| crystal | case | functional | residual S vacancy count | residual W vacancy count | final count of defect atoms (interstitials + shifted atoms + antisites) | number of replacement atoms (excluding antisites) | final displacement of the primary knock-on atom [Å] |
|---|---|---|---|---|---|---|---|
| WS2 | knocked-on tungsten atom, 2H polytype, bonded to 6 S, 150-atom cell at 0 K, at r2SCAN+rVV10's lattice, kicked about 3° off the line of one of its bonds, away from that neighbour, 42° from pointing at a bonded neighbour, 47° from the c axis, on a line that passes 1.3 Å from the S atom 3.8 Å ahead, one trajectory after a recoil of 20.6 eV | r²SCAN molecular dynamics | 0.00 | 1 | 1 | 0.00 | 3.0 |